DFT results

compound; case; method; remark; distance from the attacked Hf to the leaving N [Å]; distance from the attacked Hf to the molecule's O [Å]; distance from the molecule's O to the transferred H [Å]; distance from the leaving N to the transferred H [Å]
amorphous-phase Hf₂Si₂O₅N₂; reaction Hf-N + H2O → Hf-OH + H-N of one molecule with one Hf-N bond, at one 2.08 Å bond picked for a low transition state and for a low product, with the attacked Hf bonded to 3 N and 2 O, and the leaving N to 1 Si and 2 Hf at angles of 97° and 117° to the bond, in the product; r2SCAN+rVV10; "a learned potential made the glass; other bonds change too; the attacked bond doesn't fully break"; 2.26; 2.22; 4.05; 1.04